Relaxed structures from a DFT study of the aqueous cleavage of the Mo-N bond of MoO2(OH)-NHMoO2OH (a cluster model of the oxidised surface of a nitride of Mo) by HCl; 3 further explicit waters, its parts already together

They can include metastable forms and fragments. Learned potentials proposed many of the starting structures.

The reactants' complex (1 Cl, 10 H, 2 Mo, 1 N and 9 O atoms, singlet), relaxed in B3LYP-D4 in a continuum of water:
23
pbc="F F F"
O -1.428 -1.691 -0.258
Mo -1.705 -0.004 -1.051
O -3.348 0.384 -1.114
O -1.247 -0.382 -2.639
N -0.571 1.827 -1.2
Mo 1.488 1.691 -0.787
O 2.299 3.141 -1.212
O 1.608 1.385 0.925
O 2.094 0.358 -1.7
Cl -1.236 -1.782 2.824
O -1.448 0.697 1.084
O 1.546 -1.104 1.754
O 1.408 -2.109 -0.529
H -0.679 2.166 -2.167
H -0.976 2.555 -0.594
H 1.667 -1.334 -1.077
H -0.683 1.239 1.349
H -1.48 -0.032 1.764
H 1.53 -1.585 0.805
H 0.663 -1.309 2.184
H 1.559 -0.117 1.534
H 0.433 -2.159 -0.617
H -1.494 -1.836 0.724

An intermediate (1 Cl, 10 H, 2 Mo, 1 N and 9 O atoms, singlet), relaxed in B3LYP-D4 in a continuum of water:
23
pbc="F F F"
O -1.069 2.532 -0.56
Mo -1.018 1.295 -1.768
O -1.607 1.906 -3.262
O -1.957 -0.091 -1.275
N 0.953 0.72 -2.012
Mo 2.056 -0.525 -0.495
O 0.951 -1.788 -0.845
O 3.388 -0.515 -1.556
O 1.787 0.979 0.591
Cl 3.115 -1.664 1.335
O -0.705 -2.817 1.186
O -0.559 1.381 1.859
O -2.047 -0.662 1.245
H -2.099 -0.46 0.248
H 1.027 0.206 -2.9
H 0.957 1.1 1.132
H -0.156 -2.995 1.966
H -1.503 -1.542 1.313
H -0.075 -2.581 0.471
H -0.861 1.992 1.145
H -0.619 1.866 2.697
H 1.519 1.57 -2.136
H -1.48 0.092 1.62

An intermediate (1 Cl, 10 H, 2 Mo, 1 N and 9 O atoms, singlet), relaxed in B3LYP-D4 in a continuum of water:
23
pbc="F F F"
O -2.241 1.184 0.019
Mo -1.934 0.027 -1.242
O -2.236 0.824 -2.739
O -3 -1.329 -1.167
N 0.118 -0.439 -1.524
Mo 1.202 -1.603 -0.066
O 0.604 -3.045 -0.723
O 2.719 -1.388 -0.776
O 1.304 0.407 0.869
Cl 1.774 -2.341 2.1
O -0.932 -1.349 0.847
O -0.915 0.817 2.354
O 1.939 2.452 -0.684
H 2.637 2.207 -1.313
H 0.192 -0.943 -2.418
H 0.6 0.695 1.501
H -1.039 -0.744 1.626
H 1.199 2.748 -1.239
H -1.424 -2.166 1.027
H -1.541 1.2 1.7
H -1.168 1.138 3.233
H 0.61 0.451 -1.677
H 1.535 1.193 0.292

An intermediate (1 Cl, 10 H, 2 Mo, 1 N and 9 O atoms, singlet), relaxed in B3LYP-D4 in a continuum of water:
23
pbc="F F F"
O -1.558 2.419 0.063
Mo -1.015 1.384 -1.218
O -0.986 2.337 -2.65
O -2.106 0.064 -1.509
N 1.041 0.874 -1.124
Mo 1.806 0.012 0.703
O 3.418 -0.092 0.204
O 1.681 1.509 1.482
O -0.461 -0.188 0.86
Cl 1.803 -1.438 2.564
O 1.382 -1.835 -0.502
O -1.678 1.307 2.584
O -0.992 -2.473 -1.398
H -1.505 -3.034 -0.796
H 1.243 0.238 -1.905
H -0.898 0.292 1.639
H 2.008 -2.011 -1.222
H -0.891 -1.054 0.767
H 0.465 -2.098 -0.834
H -1.089 1.74 3.223
H -1.767 1.942 1.839
H 1.582 1.727 -1.317
H -1.484 -1.622 -1.451

The products' complex (1 Cl, 10 H, 2 Mo, 1 N and 9 O atoms, singlet), relaxed in B3LYP-D4 in a continuum of water:
23
pbc="F F F"
O -1.007 -3.018 0.98
Mo 0.043 -1.904 0.236
O 1.438 -2.796 -0.165
O 0.53 -0.784 1.642
N -0.828 -2.418 -1.761
Mo -0.476 3.041 0.555
O 0.128 2.352 -0.912
O 0.842 3.288 1.644
O -1.587 1.916 1.261
Cl -1.538 5.051 0.115
O 2.469 0.983 1.724
O -1.75 -0.472 -0.014
O 0.869 -0.226 -1.041
H 1.256 -0.389 -1.914
H -0.863 -3.435 -1.876
H -1.783 -2.067 -1.873
H 1.289 -0.117 1.62
H 2.008 1.85 1.721
H -1.7 0.382 0.487
H -2.597 -0.877 0.233
H 0.541 0.71 -1.028
H 2.994 0.978 0.909
H -0.279 -2.047 -2.542

The reactants' complex (1 Cl, 10 H, 2 Mo, 1 N and 9 O atoms, singlet), relaxed in B3LYP-D4 in a continuum of water:
23
pbc="F F F"
O 0.934 -3.274 1.284
Mo -0.215 -2.463 0.01
O -1.729 -3.215 -0.033
O 0.603 -2.917 -1.407
N -0.507 -0.5 -0.729
Mo 1.314 0.716 -0.666
O 2.282 2.338 -0.456
O 2.078 -0.311 0.451
O 1.774 0.146 -2.197
Cl -2.807 0.839 1.317
O -0.74 -1.304 1.884
O -0.152 2.127 -1.828
O 0.078 1.709 0.97
H -0.763 -0.579 -1.719
H -1.31 -0.046 -0.266
H 0.194 2.673 1.005
H -1.479 -0.635 1.824
H 0.002 -0.85 2.318
H -0.924 2.46 -1.342
H -0.494 1.782 -2.67
H 2.113 3.066 -1.078
H -0.893 1.536 1.117
H 0.64 -3.296 2.212
